With ωB97M-V//PBE0-D3(BJ), we obtain for the gas-phase reaction cyclo[CH(SiH3)CHCHCHCH] → CpH + SiH2 (remark: not checked against measurements) a reaction enthalpy at 298 K of 238.8 kJ/mol.
With rev-vdW-DF2, we obtain for Sb substituting for one Pt atom in the first layer of the Pt(111) surface a height of Sb above the clean surface's top atoms of 0.20 Å, a displacement of Sb from the lattice site of 0.20 Å, a distance from Sb to the nearest Pt of 2.82 Å, a Bader charge of Sb of 0.82 e and a largest displacement of a host atom of 0.06 Å.
With r2SCAN, we obtain for a Ga dangling bond (backed by two Sb and one O) near the interface of Al2O3 on Ga-terminated GaSb(001) (0.2 Å into the GaSb from interface 1, the upper cation-terminated (001) face of GaSb against Al2O3, total charge 0, reaction: Ga• + H2 → Ga-H + H) (remark: one path at one site in one model; the released atom ends up bonded, not free; not checked against measurements) an energy of the initial state relative to the neutral dangling bond alone and H2 in the gas of 0.21 eV, an energy of the transition state relative to the neutral dangling bond alone and H2 in the gas of 1.45 eV and a reaction energy from separated reactants to separated products of 1.73 eV.
With LDA on r2SCAN geometries, we obtain for shear displacement of 1/3[-12-10] across the (10-10) slip plane in GaN (P63mc) (between atomic planes 1.84 Å apart) (remark: not checked against measurements) a unstable stacking fault energy (relaxed only along the normal) of 2503 mJ/m².
With LDA, we obtain for wurtzite AlN with Ca on 8.33% of the cation sites and O on 8.33% of the anion sites (stress-free, one quasi-random Al44Ca4N44O4 cell) a longitudinal sound speed along c at open circuit of 10.16 km/s.
Calculations on a freestanding (101)-oriented ZrO2 thin film 6 cation layers thick, cut from the ferroelectric orthorhombic Pca2_1 phase (polar axis c, with 1 × (F⁻ added on the positive face and O replaced by F on the negative face) per 37 Å² cell) with one-shot HSE06 on r2SCAN+rVV10 orbitals and geometries (remark: this method missed its lab check; the k-mesh can miss a band edge) yield an ionisation energy (from the bulk band edge, polarization's positive face) of 7.69 eV and an ionisation energy (from the bulk band edge, polarization's negative face) of 8.46 eV.
With r2SCAN, we obtain for hexagonal SiC (4H, P6₃mc) containing 7.6×10²⁰ As atoms/cm³ in place of 1.56% of the C atoms (periodic array of neutral dopants, site beside 4 Si (hexagonal), at the undoped r2SCAN lattice, site symmetry 3m, no spin-orbit coupling) (remark: the same calculation in HSE06 missed its lab check; another form is close in energy, and other methods may prefer it) an optical effective mass (undoped host with as many electrons in rigid bands) of 0.420 m_e and a unscreened plasma energy (undoped host with as many electrons in rigid bands) of 1.57 eV.
With RPBE ΔSCF on r2SCAN+rVV10 geometries, we obtain for a surface Ru atom (bonded to H and 9 Ru; level with the adsorbate-free surface's top heavy atom; one of 4 alike) beside reacted Mo(C6H6)2 (split into C12H10Mo (on Ru) and 2 × H (on Ru)) on clean (0001) surface of ruthenium (coverage 0.99 per nm²) (remark: its lab check passed, but had no case like this; other products may be lower) a core-level Ru 3d5/2 binding energy (from the Fermi level, calibrated to one measured line) of 279.66 eV and a core-level Ru 3d5/2 binding-energy shift (relative to the substrate's own line) of -0.33 eV.
With r2SCAN+rVV10, we obtain for a single Rh adatom on unpassivated W-terminated WC(0001) (remark: this method missed its lab check on metal adatoms) an adsorption energy from the free atom (negative if bound) of -5.872 eV.
Calculations on an O atom (bonded to 2 Ga and 1 Zn; 2.92 Å from the defect) at an O vacancy holding two H (charge +2; as one H on metal and a hydroxyl; the missing O was bonded to 2 In and 1 Zn; nearest metals In at 2.1 Å, In at 2.1 Å, Zn at 2.6 Å, Zn at 3.6 Å and Zn at 3.6 Å) in InGaZnO4 in a low-density amorphous state at 5.53 g/cm³ with HSE06 on r2SCAN geometries (remark: such values missed their lab check; a learned potential made the glass) yield a quadrupole coupling C_Q of ¹⁷O of 5.25 MHz.
With ωB97M-V//ωB97X-D3(BJ), we obtain for the gas-phase dissociative electron attachment e⁻ + HiPr-amd → (CH3)2CHNC(CH3)NH⁻ + iPr (parent molecule: N,N'-diisopropylacetamidine) (remark: not checked against measurements) a thermochemical threshold energy at 0 K of 1.43 eV.
Calculations on the reaction SiH4(g) + H* → SiH3* + H2(g) (exchange with a surface group; the molecule's Si atom gives one of its own H atoms to the leaving group, and takes the surface's) at a surface Si atom on H-passivated Si(001)-(2×1) with +1.5% biaxial in-plane strain (2.44 nm² cell) with ωB97M-V//r2SCAN+rVV10 with a CCSD(T) cluster correction (remark: not checked against measurements) yield an activation barrier (from the adsorbed state) of 2.64 eV, a transition-state energy (relative to the separated reactants) of 2.37 eV, a reverse barrier (from the adsorbed products) of 2.54 eV and an overall barrier (largest rise from any state to a later one, desorption included) of 2.64 eV.
Calculations on the Si_Cu-N_i pair in Cu (Fm-3m) (108-site supercell, 4.04 Å apart, sharing 1 host neighbour, N beside 6 Cu) with r2SCAN yield a shortest N-Cu distance of 1.91 Å.
With r2SCAN, we obtain for Y replacing Al (YAl) in CuAu-ordered Ga0.5Al0.5As (an ordered alloy) a Bader charge of the Y atom (defect charge 0) of 1.79 e.
Calculations on an O atom (bonded to 1 Ga and 2 Zn; 3.10 Å from the defect) at an O vacancy holding one H (charge -1; as H on metal; the missing O was bonded to 2 In and 2 Zn; nearest metals Zn at 1.8 Å, Zn at 1.9 Å, In at 2.1 Å, In at 2.5 Å and Zn at 3.6 Å) in a-In–Ga–Zn–O with cation ratio In:Ga:Zn = 4:2:3 with r2SCAN (remark: such values missed their lab check; a learned potential made the glass; it may ionize in a larger cell; metals trap two of the electrons, and in HSE06 such forms are almost never as stable as charge +1) yield a quadrupole coupling C_Q of ¹⁷O of 4.44 MHz and a field-gradient asymmetry η of 0.35.
Calculations on the initial uptake of (2,4-dimethylpentadienyl)(ethylcyclopentadienyl)ruthenium with no inhibitor on pair of bare Ru(0001) and, as its reference, amorphous HfO2 with 6.7 OH/nm² (precursor at 10 Pa) with transition-state theory on optB88-vdW//r2SCAN+rVV10 (no better than guessing on published processes) (remark: r2SCAN+rVV10 missed its lab check on sticking probabilities; first steps on ideal surfaces, not a film's selectivity; one patch of a glass that a learned potential made; this approach missed its lab check on selectivity; uptake on Ru(0001) may be too high) yield a log10 of the uptake rate on Ru(0001) over that on HfO2 (250 °C) of 4.3 and a log10 of the uptake rate on Ru(0001) over that on HfO2 (350 °C) of 4.6.
Calculations on the reaction O-H* + MoO2Cl2 → O-MoO2Cl* + HCl at a full inhibitor layer of 1-octanethiol (bound by OctSH + OH* → C8H17S* + H2O; 4.5 per nm²) on amorphous Al2O3 surface bearing 7.2 OH groups per nm² (1.11 nm² cell, gas at 10 Pa) with transition-state theory on optB88-vdW//r2SCAN+rVV10 (remark: not checked against measurements; an unconfirmed saddle; one patch of a glass that a learned potential made; the separated products may be too high; the slab has a lower form; with estimated vibrations) yield a log10 of the net rate per site in s⁻¹, ignoring competing reactions (250 °C) of -14.3, a log10 of the net rate per site in s⁻¹, ignoring competing reactions (400 °C) of -11.1 and a log10 of the net rate per site in s⁻¹, ignoring competing reactions (550 °C) of -9.1.
With r2SCAN+rVV10, we obtain for the reaction Cl* + SiMe3(NMe2) → NMe2* + SiMe3Cl (SiMe3(NMe2) = (dimethylamino)trimethylsilane) on chlorinated monoclinic HfO2(-111), with 2.3 terminal Cl and 6.9 bridging Cl per nm² (1.31 nm² cell) (remark: includes the strain of a crowded layer) a Si-Cl distance at the transition state (a bond that the reaction forms) of 2.29 Å, a N-Hf distance at the transition state (a bond that the reaction forms) of 2.29 Å, a Si-N distance at the transition state (a bond that the reaction breaks) of 2.43 Å, a Cl-Hf distance at the transition state (a bond that the reaction breaks) of 2.65 Å, a lower bound on the transition state's imaginary frequency of 136 cm-1 and a zero-point correction to the transition-state energy (relative to the separated reactants) of 0.11 eV.
Calculations on the complex formed by an O monovacancy and an O monovacancy (VO–VO) in C-type Y2O3 (charge +1, spin 1/2, about C2 symmetry, nucleus: Y with 4 O at 2.23 to 2.24 Å, with the most spin) with HSE06 (remark: hardly checked against measurements for such a metal; the orbital term is left out, and may be large; the isotropic part lacks core polarization) yield a principal ⁸⁹Y hyperfine value (smallest in size) of 4.35 MHz, a principal ⁸⁹Y hyperfine value (middle in size) of 22.1 MHz and a principal ⁸⁹Y hyperfine value (largest in size) of 24.2 MHz.
Calculations on the complex formed by interstitial C and interstitial C (C_i–C_i) in 4H-SiC (4H polytype, charge +2, Cs symmetry) with r2SCAN yield a bond length C-C (the shortest at the defect) of 1.293 Å and a net spin moment of 0 μB.
With LDA, we obtain for AlN:Lu (8.33 cat%), layered hexagonal structure with the layers fixed flat (clamped to the wurtzite phase's (0001) plane at +1% biaxial strain, one quasi-random Al44Lu4N48 cell) (remark: not checked against measurements) an energy relative to the wurtzite film of 293.9 meV per formula unit.
Calculations on 3-hexyne adsorbed on Co(0001), with a full layer of H in fcc hollows (coverage 1.19 per nm², intact) with rev-vdW-DF2 (remark: at best metastable, as a reacted form is lower in r2SCAN+rVV10) yield a shortest bond from adsorbate C to surface Co of 1.94 Å.
With transition-state theory on r2SCAN+rVV10, we obtain for HfCl4 adsorbed on a full inhibitor layer of dichlorodimethylsilane (bound by SiMe2Cl2 + H* → SiC2H6Cl* + HCl; 2.8 per nm²), less one molecule per cell, on amorphous SiO2 surface bearing 4.1 OH groups per nm² (1.45 nm² cell) (remark: not checked against measurements; one patch of a glass that a learned potential made; the slab has a lower form; with estimated vibrations) a Arrhenius activation energy of molecular desorption (250 °C) of 0.90 eV, a log10 of the prefactor of molecular desorption in s⁻¹ (250 °C) of 17.6, a log10 of the rate constant of molecular desorption in s⁻¹ (150 °C) of 6.8, a log10 of the rate constant of molecular desorption in s⁻¹ (250 °C) of 8.9 and a log10 of the rate constant of molecular desorption in s⁻¹ (350 °C) of 10.3.
Calculations on Ta replacing B (TaB) in BN (F-43m) with r2SCAN with HSE06 band edges yield a highest stable charge of 2 e and a lowest stable charge of 0.00 e.